Compound	Symmetry	Theory	Result
MgZnHfO4	Imma	DFT-r2SCAN	principal EFG component Vzz at the Mg site 0.84 ×10²¹ V/m²; Mg-site field-gradient asymmetry parameter 0.20; absolute value of the nuclear quadrupole coupling constant of magnesium 4.05 MHz; frequency of the uppermost Mg NQR line 1.20 MHz; principal EFG component Vzz at the Zn site -2.71 ×10²¹ V/m²; Zn-site field-gradient asymmetry parameter 0.79
caesium bismuth bromide	P-3m1	r²SCAN+rVV10	principal EFG component Vzz at the Bi site -2.78 ×10²¹ V/m²; Bi-site field-gradient asymmetry parameter 0.00; absolute value of the nuclear quadrupole coupling constant of bismuth 28.4 MHz; frequency of the uppermost Bi NQR line 4.73 MHz
Ni3 Si1 Zr2	P6_3/mmc	DFT-r2SCAN	principal EFG component Vzz at the Zr site -2.41 ×10²¹ V/m²; Zr-site field-gradient asymmetry parameter 0.00; absolute value of the nuclear quadrupole coupling constant of zirconium 10.3 MHz; frequency of the uppermost Zr NQR line 3.08 MHz; principal EFG component Vzz at the Ni site 1.21 ×10²¹ V/m²; Ni-site field-gradient asymmetry parameter 0.94
Mo1 S4 Se2 W2	P3m1	r²SCAN+rVV10	principal EFG component Vzz at the Mo site -8.24 ×10²¹ V/m²; Mo-site field-gradient asymmetry parameter 0.00; absolute value of the nuclear quadrupole coupling constant of molybdenum 4.39 MHz; frequency of the uppermost Mo NQR line 1.32 MHz
TlCmTe2	R-3m	r²SCAN+rVV10	principal EFG component Vzz at the Tl site -2.80 ×10²¹ V/m²; Tl-site field-gradient asymmetry parameter 0.00; principal EFG component Vzz at the Te site 3.61 ×10²¹ V/m²; Te-site field-gradient asymmetry parameter 0.01
B1 Ca1 K1 O3	P6_3/mmc	DFT-r2SCAN	principal EFG component Vzz at the O site -7.04 ×10²¹ V/m²; O-site field-gradient asymmetry parameter 0.52; absolute value of the nuclear quadrupole coupling constant of oxygen 4.36 MHz; frequency of the uppermost O NQR line 1.25 MHz
HfNiPdZn	I-4m2	DFT-r2SCAN	principal EFG component Vzz at the Hf site 3.81 ×10²¹ V/m²; Hf-site field-gradient asymmetry parameter 0.00; absolute value of the nuclear quadrupole coupling constant of hafnium 310 MHz; frequency of the uppermost Hf NQR line 66.5 MHz; principal EFG component Vzz at the Ni site -4.14 ×10²¹ V/m²; Ni-site field-gradient asymmetry parameter 0.00
Mg1 O6 Pt2 Rh1	Cmmm	DFT-r2SCAN	principal EFG component Vzz at the Mg site 2.35 ×10²¹ V/m²; Mg-site field-gradient asymmetry parameter 0.35; absolute value of the nuclear quadrupole coupling constant of magnesium 11.3 MHz; frequency of the uppermost Mg NQR line 3.32 MHz; principal EFG component Vzz at the Rh site 6.81 ×10²¹ V/m²; Rh-site field-gradient asymmetry parameter 0.48
Ag3AuO2	R-3m	DFT-r2SCAN	principal EFG component Vzz at the Ag site -20.1 ×10²¹ V/m²; Ag-site field-gradient asymmetry parameter 0.06; principal EFG component Vzz at the O site 3.17 ×10²¹ V/m²; O-site field-gradient asymmetry parameter 0.00; absolute value of the nuclear quadrupole coupling constant of oxygen 1.96 MHz; frequency of the uppermost O NQR line 0.589 MHz
Chevrel phase HoMo6Se8	-	DFT-r2SCAN	principal EFG component Vzz at the Mo site 3.23 ×10²¹ V/m²; Mo-site field-gradient asymmetry parameter 0.97; absolute value of the nuclear quadrupole coupling constant of molybdenum 1.72 MHz; frequency of the uppermost Mo NQR line 0.457 MHz
Bi2 Li1 O6 Pa1	P2_1/c	DFT-r2SCAN	principal EFG component Vzz at the Li site -0.39 ×10²¹ V/m²; Li-site field-gradient asymmetry parameter 0.71; absolute value of the nuclear quadrupole coupling constant of lithium 0.375 MHz; frequency of the uppermost Li NQR line 0.203 MHz; principal EFG component Vzz at the Bi site -46.7 ×10²¹ V/m²; Bi-site field-gradient asymmetry parameter 0.53
K2Ag2PbF6	C2/m	DFT-r2SCAN	principal EFG component Vzz at the Pb site -11.2 ×10²¹ V/m²; Pb-site field-gradient asymmetry parameter 0.36
La2ZrO5	Pnma	DFT-r2SCAN	principal EFG component Vzz at the Zr site 6.50 ×10²¹ V/m²; Zr-site field-gradient asymmetry parameter 0.56; absolute value of the nuclear quadrupole coupling constant of zirconium 27.7 MHz; frequency of the uppermost Zr NQR line 7.87 MHz
La2YRh2	P4/mbm	DFT-r2SCAN	principal EFG component Vzz at the La site -7.42 ×10²¹ V/m²; La-site field-gradient asymmetry parameter 0.20; absolute value of the nuclear quadrupole coupling constant of lanthanum 37.0 MHz; frequency of the uppermost La NQR line 7.89 MHz; principal EFG component Vzz at the Y site 4.81 ×10²¹ V/m²; Y-site field-gradient asymmetry parameter 0.00
potassium thiobenzoate	C2/c	r²SCAN+rVV10	principal EFG component Vzz at the K site 1.95 ×10²¹ V/m²; K-site field-gradient asymmetry parameter 0.94; absolute value of the nuclear quadrupole coupling constant of potassium 2.84 MHz; frequency of the uppermost K NQR line 1.62 MHz; principal EFG component Vzz at the O site -14.9 ×10²¹ V/m²; O-site field-gradient asymmetry parameter 0.21
Li2SrCeF8	I-4	DFT-r2SCAN	principal EFG component Vzz at the Sr site -3.37 ×10²¹ V/m²; Sr-site field-gradient asymmetry parameter 0.00; absolute value of the nuclear quadrupole coupling constant of strontium 24.8 MHz; frequency of the uppermost Sr NQR line 4.14 MHz; principal EFG component Vzz at the Ce site -7.40 ×10²¹ V/m²; Ce-site field-gradient asymmetry parameter 0.00
C16H18Br2N2NiO2S4	P-1	r²SCAN+rVV10	principal EFG component Vzz at the N site -6.84 ×10²¹ V/m²; N-site field-gradient asymmetry parameter 0.24; absolute value of the nuclear quadrupole coupling constant of nitrogen 3.38 MHz; frequency of the uppermost N NQR line 2.74 MHz; principal EFG component Vzz at the Ni site 0.58 ×10²¹ V/m²; Ni-site field-gradient asymmetry parameter 0.47
holmium oxysulfate	C2/c	DFT-r2SCAN	principal EFG component Vzz at the S site 1.13 ×10²¹ V/m²; S-site field-gradient asymmetry parameter 0.22; absolute value of the nuclear quadrupole coupling constant of sulfur 1.90 MHz; frequency of the uppermost S NQR line 0.956 MHz
HfZr3CN3	Pm-3m	DFT-r2SCAN	principal EFG component Vzz at the N site 0.82 ×10²¹ V/m²; N-site field-gradient asymmetry parameter 0.00; absolute value of the nuclear quadrupole coupling constant of nitrogen 0.403 MHz; frequency of the uppermost N NQR line 0.302 MHz
La1 O2 Se1 Y1	P2_1/m	DFT-r2SCAN	principal EFG component Vzz at the La site 5.90 ×10²¹ V/m²; La-site field-gradient asymmetry parameter 0.15; absolute value of the nuclear quadrupole coupling constant of lanthanum 29.4 MHz; frequency of the uppermost La NQR line 6.29 MHz; principal EFG component Vzz at the Y site 5.32 ×10²¹ V/m²; Y-site field-gradient asymmetry parameter 0.94
Fr1 La2 Li1 O4	Cmcm	DFT-r2SCAN	principal EFG component Vzz at the Fr site 22.5 ×10²¹ V/m²; Fr-site field-gradient asymmetry parameter 0.45; principal EFG component Vzz at the Li site 0.22 ×10²¹ V/m²; Li-site field-gradient asymmetry parameter 0.20; absolute value of the nuclear quadrupole coupling constant of lithium 0.210 MHz; frequency of the uppermost Li NQR line 0.106 MHz
Fe4 Ni5 Pt4	I4/m	DFT-r2SCAN	principal EFG component Vzz at the Fe site -2.92 ×10²¹ V/m²; Fe-site field-gradient asymmetry parameter 0.52
FrLiPbS2	C2/m	r²SCAN+rVV10	principal EFG component Vzz at the Pb site -31.4 ×10²¹ V/m²; Pb-site field-gradient asymmetry parameter 0.25
BaMgAl	C2/m	DFT-r2SCAN	principal EFG component Vzz at the Ba site 4.81 ×10²¹ V/m²; Ba-site field-gradient asymmetry parameter 0.86; absolute value of the nuclear quadrupole coupling constant of barium 27.4 MHz; frequency of the uppermost Ba NQR line 15.3 MHz; principal EFG component Vzz at the Mg site 0.71 ×10²¹ V/m²; Mg-site field-gradient asymmetry parameter 0.98